Computed values

Task: estimate the RPBE ΔSCF on r²SCAN+rVV10 geometries result for an F atom (bonded to Hf) of intact adsorbed HfF4 on clean Ru(0001) (coverage 0.99 per nm²) (remark: its lab check passed, but had no case like this).
Answer: fluorine 1s electron binding energy below the Fermi level after calibration against a single experimental peak 684.34 eV

Q: What does PBEsol ΔSCF on r²SCAN+rVV10 geometries give for an F atom (in F4W; bonded to W, and to Al of the surface) of reacted WF6 (split into F4W (on Al and O) and 2 × F (on Al)) on bare α-Al2O3(0001) (coverage 0.73 per nm²) (remark: its lab check passed, but had no case like this; other products may be lower)?
A: The F 1s XPS binding energy referred to the vacuum level of the surface before adsorption and calibrated to a single measured peak is 691.35 eV.